DFT results

Compound	Space group	System	Functional	Result
Ca2CdAsSb	Cmc21	-	DFT (LDA)	volume per atom 25.8 Å^3/atom
Nb₃TaW₅	No. 44	-	DFT (r2SCAN)	volume per atom 16.7 Å^3/atom
CoHf₅Zn₄	No. 123	-	DFT (LDA)	mean density of states in a window of roughly ±0.2 eV centred on EF 0.484 states/eV per atom
BaMg5Pt2	Immm	(010) surface, 4.1 Å film	hybrid DFT (HSE06)	calculated E_gap 0.00 eV
Al₃Cu₂Ta₃	No. 156	(112̄0) surface, 10.9 Å film	PET-OMAD-S (machine-learned potential)	γ_surf 1.73 J/m²
BiO₂Tb₂	No. 139	(1 0 0) surface, 5.8 Å film	hybrid DFT (HSE06)	net magnetic moment μ 2.47 μ_B/atom
ordered Cd₀.₂₅Hg₀.₇₅Se	No. 121	Zn_Cd center, 1 in 4	DFT (r2SCAN)	a-axis lattice constant 6.184 Å; lattice constant c 12.13 Å; average bond length at the dopant site (4 nearest neighbors) 2.483 Å; per-atom volume change ΔV/V0 -1.513 %
AuPt₂	No. 139	(1 1 0) surface, 9.9 Å film	optB88-vdW	work function 5.90 eV